First-principles data

Formula	System	Theory	Remark	Result
reaction MoO2(acac)2* → MoO2(CH3C(O)CHC(CH2)O)(acac)* + H* on Mo(321) precovered with 5.4 Si per nm²	1.67 nm² cell, acac: acetylacetonate	r2SCAN+rVV10//rev-vdW-DF2	the same calculation in rev-vdW-DF2 missed its lab check on clean surfaces' barriers	intrinsic activation energy of the surface step, from the adsorbed reactant 0.50 eV; transition-state level on the energy profile, with the gas-phase reactant as zero -4.00 eV
the reaction Al(CH2CHCH2)(CH3)* → Al(CH3)* + CH2CHCH2* on Al-terminated NiAl(100)	-	r2SCAN+rVV10//rev-vdW-DF2	the same calculation in rev-vdW-DF2 missed its lab check; the top lies below the separated reactants or products	intrinsic activation energy of the surface step, from the adsorbed reactant -0.04 eV
*BF2 → *BF + *F over Rh(100)	-	r2SCAN+rVV10//rev-vdW-DF2	the same calculation in rev-vdW-DF2 missed its lab check	intrinsic activation energy of the surface step, from the adsorbed reactant 0.66 eV
splitting of surface-bound NH into hydrogen and nitrogen adatoms on the (211) face of iridium already carrying 9.1 NH per square nanometer	1.09 nm² surface supercell	optB88-vdW//rev-vdW-DF2	the same calculation in rev-vdW-DF2 missed its lab check on clean surfaces' barriers; the barrier may be too high, as the path starts above the reactants' lowest state; the layer rearranges into a higher form than its reference, and a lower one may exist	intrinsic activation energy of the surface step, from the adsorbed reactant 1.21 eV; ΔETS relative to the clean surface (gas-phase reference for both) 1.19 eV